First-principles data

We ran LDA on r²SCAN+rVV10 geometries on a freestanding (001)-oriented Hf0.5Zr0.5O2 thin film 6 cation layers thick, cut from the ferroelectric orthorhombic Pca2_1 phase (polar axis c, Hf and Zr in alternate planes, 1×2 cell, with 2 × (OH⁻ added on the positive face and H⁺ added on the negative face), doped with 2 La for Hf and 1 O vacancy per 53 Å² cell, dopants in the outermost cation layer at the polarization's negative face) (remark: the same calculation in r2SCAN+rVV10 missed its lab check; the doped film is only metastable with the dopants in the middle) and found that its La segregation energy with respect to the middle of the slab (negative values favour segregation) is -1.072 eV per La. We ran PBEsol on r²SCAN+rVV10 geometries on a free-standing (100) film of 6 cation layers cut from polar orthorhombic (Pca21) HfO2 (polar axis c, 1×2 cell, bare, doped with 2 La for Hf and 1 O vacancy per 51 Å² cell, dopants in the second cation layer) (remark: the same calculation in r2SCAN+rVV10 missed its lab check; includes a move of the O vacancy to the surface; the doped film is only metastable with the dopants in the middle) and found that its La segregation energy with respect to the middle of the slab (negative values favour segregation) is -0.460 eV per La. When an unsupported 6-cation-layer ZrO2 (-111) slab cleaved from the monoclinic P21/c phase (bare, doped with 1 La for Zr and 1 interstitial H per 44 Å² cell, dopants in the outermost cation layer) is calculated with LDA on r²SCAN+rVV10 geometries (remark: the same calculation in r2SCAN+rVV10 missed its lab check), the La segregation energy with respect to the middle of the slab (negative values favour segregation) is -2.389 eV per La.